When O-site C complexed with added H near the boundary between amorphous Al2O3 and the (001) face of bixbyite In2O3 (z = 0.4 Å into amorphous Al2O3, with z = 0 at interface 1) is calculated with TASK (remark: one site in one model; one charge is only metastable; the passivant doesn't stay bonded at the defect; includes a wider rearrangement of the stack; an unsure charge correction; its depth differs with its charge; the same calculation in HSE06 missed its lab check), the E(+6/+5) − EV in bixbyite In2O3 is -0.12 eV.